Simulation summary

GGA-PBE gives orthorhombic zinc bismuth oxide (ZnBi2O6) in Pmn21 (-1.2% [010] uniaxial strain) a mean atomic volume of 14.0 Å³/atom.
GGA-PBE gives cubic Y-Zn compound YZn in Pm-3m (constrained to the YCu lattice) a calculated bandgap energy of 0.00 eV. In the lab, unstrained YZn (Pm-3m) shows a band gap of 0 eV (a metal, no gap).